CH3NH2* on Ru(10-15) was studied in detailed balance with unit sticking on optB88-vdW//rev-vdW-DF2 (remark: the same calculation in rev-vdW-DF2 missed its lab check on binding energies), where its log₁₀ of the desorption rate coefficient in s⁻¹ at 200 °C equals 0.6, its log₁₀ of the desorption rate coefficient in s⁻¹ at 300 °C equals 3.2 and its log₁₀ of the desorption rate coefficient in s⁻¹ at 400 °C equals 5.1.